Calculated properties

## Cr2InC (space group R3m)
r2SCAN results
ρ: 7.778 g cm⁻³
mean distance to the closest neighbouring atom: 2.189 angstrom
a: 2.936 angstrom
unit-cell edge length c: 19.80 angstrom
average distance from the In site to its 12 nearest neighbors: 2.893 angstrom

## Nb2V2Pt (space group Pm, No. 6), Pm site ordering, fraction of unlike pairs = 55%
r2SCAN results
formation energy per atom: -0.20 eV/atom

## BaPdO3 (space group P6_3/mmc, No. 194)
HSE06 results
a: 5.705 angstrom
unit-cell edge length c: 5.244 angstrom
ρ: 6.555 g cm⁻³
mean distance to the closest neighbouring atom: 2.166 angstrom

## Mg2HgZnSeTe3 (space group Pm)
PET-OMat-S (machine-learned potential) results
energy relative to the Pmm2 ordering: -19.72 meV per atom

## PdAuIn (space group I4mm), -1.5% uniaxial strain along [001]
PBEsol results
mean atomic volume: 17.2 Å³/atom

## TiV2Cr (space group Immm, No. 71)
SG4 results
mean atomic volume: 13.3 Å³/atom

## N (space group P6_3/mmc, No. 194), biaxial ε_∥ = +2%, (0001) plane
HSE06+D3 results
remark: doubtful: two programs disagree under rev-vdW-DF2
unit-cell edge length c: 7.335 angstrom
lab value: unstrained N (hexagonal, P63/mmc): a = 4.04, c = 6.63 Å

## In3HfRh8 (space group P3m1, No. 156)
HSE06 results
calculated energy band gap: 0.00 eV

## IrBiSe (space group P2_13, No. 198), +1.6% strain applied along the [111] axis
GLLB-SC results
CBM effective mass: 0.35 mₑ

## K2Ti2O5 (space group C2/m, No. 12)
LDA results
remark: doubtful: it includes the strain energy of another functional's geometry
formation energy per atom: -2.98 eV/atom

## Nb2SeS (space group Cm)
r2SCAN results
a: 6.726 angstrom
lattice parameter b: 6.807 angstrom
unit-cell edge length c: 12.20 angstrom
ρ: 7.346 g cm⁻³
mean distance to the closest neighbouring atom: 2.544 angstrom
angle between the a and c axes of the conventional cell: 106.0 degrees

## CaMgMo2N6 (space group P1)
PET-OMAD-S (machine-learned potential) results
lowest zone-centre optic mode frequency (negative when imaginary): 111.0 cm^-1

## Sc2Rh4ZnGe (space group R-3m)
PET-OMat-S (machine-learned potential) results
formation energy per atom: -0.85 eV/atom

## Ta2Nb4As3Bi3 (space group Cm, No. 8), biaxial ε_∥ = +3%, (100) plane
PET-OMat-S (machine-learned potential) results
mean atomic volume: 21.2 Å³/atom

## Cs2PbHgCl6 (space group Fm-3m, No. 225), -3.6% strain applied along the [111] axis
PBEsol results
mean atomic volume: 31.8 Å³/atom

## Ti2GaC MAX phase, +1.2% strain applied along the [0001] axis
PBEsol results
near-Fermi-level density of states (DOS, window half-width ≈ 0.2 eV): 0.335 states/eV per atom
ΔE vs. the undeformed cell: 1.449 meV per atom
longitudinal stress in uniaxial tension (+) or compression (−): 3.072 GPa

## Ta2TiO6 (space group C2/m), C2/m order with 67% unlike pairs
MACE-MPA-0 (machine-learned potential) results
formation energy per atom: -2.94 eV/atom

## MnPt5 (space group Amm2, No. 38)
HSE06 results
near-Fermi-level density of states (DOS, window half-width ≈ 0.4 eV): 0.711 states/eV per atom
spin polarization near E_F: -31.93 %
maximum site-projected spin moment: 4.402 Bohr magnetons

## δ-AuSn (space group P6_3/mmc, No. 194), -0.75% strain applied along the [0001] axis
LAK results
near-Fermi-level density of states (DOS, window half-width ≈ 0.2 eV): 0.325 states/eV per atom
average Fermi velocity: 12.05 10⁵ m/s
ΔE vs. the undeformed cell: 0.293 meV per atom
longitudinal stress in uniaxial tension (+) or compression (−): -0.657 GPa

## Ge7C (space group Pmm2, No. 25), (010) biaxial strain, ε_∥ = +3%, ε_⊥ = 0
HSE06 results
calculated energy band gap: 0.00 eV

## BiVCl6 (space group R-3, No. 148), +1% strain applied along the [0001] axis
PBEsol results
mean atomic volume: 24.2 Å³/atom

## fcc Fe (space group Fm-3m)
MS2 results
remark: doubtful: the cell isn't fully relaxed
magnetic moment: 2.05 Bohr magnetons per atom
lab value: Fe (fcc, Fm-3m): saturation moment per atom = 2.5 μB (film, metastable fcc, epitaxial, high-spin, lattice constant 3.65 A)

## Ti4AuC2As (space group P-6m2, No. 187)
PET-OMat-S (machine-learned potential) results
lowest zone-centre optic mode frequency (negative when imaginary): 72.00 cm^-1

## K2TiBr4I2 (space group C2/m, No. 12), at a pressure of 3 GPa
r2SCAN results
mean atomic volume: 30.1 Å³/atom

## hexagonal ZnTe (space group P6_3mc, No. 186)
PBEsol+D3 results
directionally averaged hole effective mass (harmonic mean): 0.215 mₑ
lab value: ZnTe (F-43m): hole mass = 0.68 m_e

## ScSb2 (space group P4/nmm, No. 129)
r2SCAN results
mean atomic volume: 24.9 Å³/atom

## MgZn5S4Te2 (space group R3, No. 146)
SevenNet-l3i5 (machine-learned potential) results
mean atomic volume: 23.9 Å³/atom

## Ni2AgCu3Al2 (space group R3m)
LAK results
near-Fermi-level density of states (DOS, window half-width ≈ 0.2 eV): 0.383 states/eV per atom

## Ru2Ir3Co (space group Amm2, No. 38), -1% strain applied along the [100] axis
LDA results
calculated energy band gap: 0.00 eV

## ordered MgNi5As1.5P0.5 (space group C2, No. 5)
MACE-MPA-0 (machine-learned potential) results
mean atomic volume: 13.3 Å³/atom

## C15H10Te2 (space group P-1, No. 2)
HSE06+D3 results
mean atomic volume: 12.4 Å³/atom

## RuO4 (space group C2/c)
DSH results
calculated energy band gap: 5.71 eV